Calculated properties

Within HSE06 on r²SCAN+rVV10 geometries, polar Pca2₁ ZrO2 containing La on 12.5% of cation sites together with compensating O-site vacancies on 3.12% of O sites (on a (111) polar-phase template at 0% epitaxial strain, in its own energetically favored orientation, one Zr28La4O62 quasirandom configuration) (remark: not checked against measurements; the polar phase is strongly distorted; the best-oriented polar phase is strongly distorted) is found to have a highest occupied electronic level measured from that of the polar Pca2_1 film, with energies lined up at the anions of 0.00 eV and a ΔEC relative to the polar Pca21 film (aligned at the anions) of 0.00 eV.

Cd on Zr's site in Pb2ZrTiO6 [R3m] was studied in HSE (remark: this charge state isn't settled), where its minimum Cd–O interatomic distance in charge state +2 equals 2.11 Å, its Δr(Cd) from the lattice site, q = +2 equals 0.17 Å, its minimum Cd–O interatomic distance in charge state -2 equals 2.14 Å and its Δr(Cd) from the lattice site, q = -2 equals 0.12 Å.

Mg on Ge's site in alpha-quartz GeO2 [P3121] (net spin 0 μB at charge 0 and 1 μB at charge -1, in a metastable form at charge -1) was studied in r²SCAN (remark: it has rearranged away from the named sites; one vibration describes it poorly; such values missed their lab check), where its Huang-Rhys parameter for charge state 0, from the relaxed geometry of charge state -1 equals 84, its ħΩ (charge 0, 0/-1 configuration coordinate) equals 24 meV, its ħΩ (charge -1, 0/-1 configuration coordinate) equals 27 meV and its luminescence band width at 0 K for capture of a hole by the defect with charge -1 equals 0.55 eV.

Within rev-vdW-DF2//r²SCAN+rVV10, the etch step (*N)3Si(NH2) + HF(g) + HF(g) → (*N)3SiF + HF(g) + NH3(g) (HF replacing NH2, with a second HF as the proton's relay) on β-Si3N4(10-10) with 4.5 NH2 and 4.5 NH per nm² (1.32 nm² cell) (remark: r2SCAN+rVV10 missed its lab check on barriers; a higher saddle may lie on the way; the saddle covers only a later part of the step; the saddle covers only part of the step) is found to have a forward barrier from the adsorbed state of 1.03 eV, a transition-state energy relative to the separated reactants of -0.89 eV and a backward barrier from the surface-bound products of 0.91 eV.